GGA-PBE gives the (110) facet of ordered InTe0.5Se0.5 (space group #123) (d_slab = 9.2 Å) a mean distance to the nearest neighbour of 2.920 Å, a distance between the film's outermost nuclei of 6.815 Å and a shortest distance between two atoms of 2.653 Å.
MACE-MPA-0 (machine-learned potential) gives Hf2Ti3CN4 (space group #166) an elastic constant C44 of 178.3 GPa and a Poisson's ratio (Hill average) of 0.244.